Simulation summary

| compound | symmetry | case | functional | remark | surface energy per unit area [J m-2] |
|---|---|---|---|---|---|
| gamma-Y₂Si₂O₇(010) | - | 16.2 Å thick film | AM05 | doubtful: it includes the strain energy of another functional's geometry | 1.1 |
| beta-Ge₃N₄(0001) | P6₃/m | 4.6 Å thick film | PET-OMat-S (machine-learned potential) | - | 2.0 |
| monoclinic NbTe2 | C2/m | (010) surface, 5.4 Å film | DFT-PBEsol | - | 0.7 |
| InBi | P4/nmm | (100) surface, 14.7 Å film | revPBE | doubtful: it includes the strain energy of another functional's geometry | 0.3 |
| FeCoPd | I4mm | (100) surface, 5.8 Å film | DFT-PBE | - | 1.6 |
| TiSiN₂O(010) | Cc | 11.6 Å thick film | DFT-PBE | doubtful: it includes the strain energy of another functional's geometry | 1.5 |
| ε-TiH₂(101) | - | 12.7 Å thick film | LDA (VWN) | doubtful: it includes the strain energy of another functional's geometry | 1.8 |
| Sn₄Ir(110) | Ccce | 8.4 Å thick film | WC | doubtful: it includes the strain energy of another functional's geometry | 0.9 |